1. bare monoclinic HfO2(001), surface Hf atom (bonded to 5 O, and to 2 O of the adsorbate; 0.9 Å below the adsorbate-free surface's top heavy atom; one of 2 alike) beside reacted O3 (split into O2 (on Hf) and O (on Hf and O)), coverage 0.95 per nm²: r2SCAN on r2SCAN+rVV10 geometries (remark: the surface is metastable, as it has a lower form; other products may be lower) ground-state QTAIM charge of Hf 2.64 e, final-state Bader charge of Hf, including the core-hole charge 2.77 e, max–min spread in initial-state Hf 4f7/2 chemical shifts among like atoms 0.08 eV